Simulation summary

compound  space group  system  method  remark  result
AgKF$_{2}$  P6$_{3}$/mmc, hexagonal  under biaxial strain of -1.5% in the (11$\bar{2}$0) plane  r²SCAN  -  lowest q = 0 optical phonon frequency ν$_{opt}$ (minus sign if imaginary) 30.92 cm⁻¹; ε$_{∞}$ (isotropic average) 2.563; mean long-wavelength refractive index 1.601
Ti2Sn3C5  R3m  -  PET-OMAD-S (machine-learned potential)  -  lowest q = 0 optical phonon frequency ν$_{opt}$ (minus sign if imaginary) 69.63 cm⁻¹; κ$_{l}$,avg (300 K) 44.37 W m-1 K-1; lattice thermal conductivity perpendicular to the c axis at 300 K 57.75 W m-1 K-1; lattice thermal conductivity parallel to c (300 K) 17.62 W m-1 K-1; mean κ$_{lat}$ of the monoisotopic crystal at T = 300 K 53.41 W m-1 K-1
ordered Sn$_{0.5}$Ge$_{0.5}$Se$_{2}$  C2/m, monoclinic  under biaxial strain of +1.5% in the (100) plane  rVV10  -  lowest q = 0 optical phonon frequency ν$_{opt}$ (minus sign if imaginary) 54.87 cm⁻¹
Ga7Sn3  C2/m  -  PET-OMat-S (machine-learned potential)  doubtful: it relaxed to a cell whose proportions differ from the given one's by over 8%  lowest q = 0 optical phonon frequency ν$_{opt}$ (minus sign if imaginary) 29.14 cm⁻¹
HfAuZn2  F-43m  -  PBEsol  -  lowest q = 0 optical phonon frequency ν$_{opt}$ (minus sign if imaginary) 117.7 cm⁻¹
Ti$_{2}$PbCaO$_{6}$  Pmm2, orthorhombic  -  PBEsol  -  lowest q = 0 optical phonon frequency ν$_{opt}$ (minus sign if imaginary) 81.12 cm⁻¹; ε$_{∞}$ (isotropic average) 5.650; κ$_{l}$,avg (300 K) 3.246 W m-1 K-1; mean κ$_{lat}$ of the monoisotopic crystal at T = 300 K 3.253 W m-1 K-1; mean long-wavelength refractive index 2.377
GaInNa$_{2}$Te$_{4}$  I$\bar{4}$2m, tetragonal  -  r²SCAN  -  lowest q = 0 optical phonon frequency ν$_{opt}$ (minus sign if imaginary) 39.05 cm⁻¹
silicon disulfide  Pna2$_{1}$, orthorhombic  under biaxial strain of +1.5% in the (001) plane  PBEsol  -  lowest q = 0 optical phonon frequency ν$_{opt}$ (minus sign if imaginary) 83.58 cm⁻¹
L10 CuAu  -  under uniaxial strain of -2.4% in the [001] direction  N12  -  lowest q = 0 optical phonon frequency ν$_{opt}$ (minus sign if imaginary) 163.4 cm⁻¹
Al$_{2}$CuPt$_{3}$  P3m1, trigonal  under biaxial strain of +3.6% in the (0001) plane  HSE06  -  lowest q = 0 optical phonon frequency ν$_{opt}$ (minus sign if imaginary) 36.53 cm⁻¹
Zr$_{3}$SeS$_{5}$  R3, rhombohedral  -  PET-OMAD-S+D3(BJ) (machine-learned potential)  -  lowest q = 0 optical phonon frequency ν$_{opt}$ (minus sign if imaginary) 78.37 cm⁻¹
PbHgF$_{6}$  R$\bar{3}$, rhombohedral  -  r²SCAN  -  lowest q = 0 optical phonon frequency ν$_{opt}$ (minus sign if imaginary) 67.30 cm⁻¹; ε$_{∞}$ (isotropic average) 2.862; mean long-wavelength refractive index 1.692
mercurous fluoride  I4/mmm, tetragonal  -  r2SCAN+D3(BJ)  -  lowest q = 0 optical phonon frequency ν$_{opt}$ (minus sign if imaginary) 43.94 cm⁻¹
Ag$_{2}$Li$_{2}$SeTe  P$\bar{6}$m2, hexagonal  -  N12  -  lowest q = 0 optical phonon frequency ν$_{opt}$ (minus sign if imaginary) -65.27 cm⁻¹
InTa$_{8}$  I4/mmm, tetragonal  cell parameters taken from Ta$_{8}$Al  r²SCAN  -  lowest q = 0 optical phonon frequency ν$_{opt}$ (minus sign if imaginary) 76.51 cm⁻¹
hafnium tungstate  P$\bar{3}$m1, trigonal  -  optB88-vdW  -  lowest q = 0 optical phonon frequency ν$_{opt}$ (minus sign if imaginary) 99.74 cm⁻¹
Ba5Sb2OS  P4/mmm  -  r²SCAN  -  lowest q = 0 optical phonon frequency ν$_{opt}$ (minus sign if imaginary) -73.91 cm⁻¹
CuPtLa$_{2}$  Amm2, orthorhombic  -  PBEsol  -  lowest q = 0 optical phonon frequency ν$_{opt}$ (minus sign if imaginary) 68.28 cm⁻¹
ordered Mg$_{0.5}$Hg$_{0.5}$Se  I$\bar{4}$2d, tetragonal  +2% uniaxial deformation along [001], cell otherwise fixed  PET-OMat-S (machine-learned potential)  -  lowest q = 0 optical phonon frequency ν$_{opt}$ (minus sign if imaginary) 31.15 cm⁻¹
Cd2Zn3S4Se  I-4m2  -  MACE-MPA-0+D3(BJ) (machine-learned potential)  -  lowest q = 0 optical phonon frequency ν$_{opt}$ (minus sign if imaginary) 26.22 cm⁻¹
Zr2HfNbSe8  C2/m  -  r2SCAN+rVV10  -  lowest q = 0 optical phonon frequency ν$_{opt}$ (minus sign if imaginary) 63.43 cm⁻¹
LuH2Cl  R-3m  on the lattice of LuH2Br  optPBE-vdW  -  lowest q = 0 optical phonon frequency ν$_{opt}$ (minus sign if imaginary) 46.16 cm⁻¹
FeMn$_{3}$Hf$_{2}$  R$\bar{3}$m, rhombohedral  under uniaxial strain of +1% in the [0001] direction  PBEsol  -  lowest q = 0 optical phonon frequency ν$_{opt}$ (minus sign if imaginary) 139.6 cm⁻¹
Rh$_{6}$NbV  P4/mmm, tetragonal  -  PBEsol  -  lowest q = 0 optical phonon frequency ν$_{opt}$ (minus sign if imaginary) 124.9 cm⁻¹; ab-plane electron-phonon resistivity at 300 K 10.01 μΩ-cm; phonon-limited resistivity along the c axis at 300 K 9.733 μΩ-cm; electron-phonon mass enhancement parameter λ 0.270; electron mean free path (EMFP) at 300 K 11.04 nm
Pb4CdSe5  R-3m  -  PBEsol  -  lowest q = 0 optical phonon frequency ν$_{opt}$ (minus sign if imaginary) 34.18 cm⁻¹; κ$_{l}$,avg (300 K) 1.104 W m-1 K-1; lattice thermal conductivity perpendicular to the c axis at 300 K 1.055 W m-1 K-1; lattice thermal conductivity parallel to c (300 K) 1.202 W m-1 K-1; mean κ$_{lat}$ of the monoisotopic crystal at T = 300 K 1.106 W m-1 K-1
SrZnPt2Sn  I-4m2  -  PBEsol  -  lowest q = 0 optical phonon frequency ν$_{opt}$ (minus sign if imaginary) 78.34 cm⁻¹; ab-plane electron-phonon resistivity at 300 K 12.98 μΩ-cm; phonon-limited resistivity along the c axis at 300 K 18.89 μΩ-cm; electron-phonon mass enhancement parameter λ 0.418; electron mean free path (EMFP) at 300 K 8.885 nm
yttrium dialuminide  P6/mmm, hexagonal  -  LDA  -  lowest q = 0 optical phonon frequency ν$_{opt}$ (minus sign if imaginary) 153.9 cm⁻¹
AlIn$_{3}$As$_{2}$Sb$_{2}$  P3m1, trigonal  4 GPa  r²SCAN  -  lowest q = 0 optical phonon frequency ν$_{opt}$ (minus sign if imaginary) 21.28 cm⁻¹
chromium monocarbide  Fm$\bar{3}$m, cubic  under biaxial strain of +0.8% in the (110) plane  PET-OMat-S (machine-learned potential)  -  lowest q = 0 optical phonon frequency ν$_{opt}$ (minus sign if imaginary) 388.8 cm⁻¹
IrSc$_{5}$  C2/m, monoclinic  -  r²SCAN  -  lowest q = 0 optical phonon frequency ν$_{opt}$ (minus sign if imaginary) 97.44 cm⁻¹
AlGa$_{2}$BAs$_{4}$  P$\bar{4}$2m, tetragonal  -  GFN1-xTB (tight binding)  -  lowest q = 0 optical phonon frequency ν$_{opt}$ (minus sign if imaginary) 56.04 cm⁻¹
lead dioxide  I4$_{1}$/amd, tetragonal  under biaxial strain of -3% in the (100) plane  LDA  -  lowest q = 0 optical phonon frequency ν$_{opt}$ (minus sign if imaginary) -53.47 cm⁻¹